First-principles data

Q: What does LAK on r2SCAN geometries give for an O atom (bonded to 2 Ga and 1 Zn; 2.76 Å from the defect) at interstitial H (charge +1; as a hydroxyl; nearest metals Zn at 2.4 Å, Zn at 2.4 Å, Zn at 2.5 Å, Zn at 2.7 Å and In at 2.7 Å) in a-In–Ga–Zn–O with cation ratio In:Ga:Zn = 1:1:4 (remark: such values missed their lab check; a learned potential made the glass)?
A: The ¹⁷O quadrupolar coupling constant C_Q is 4.17 MHz.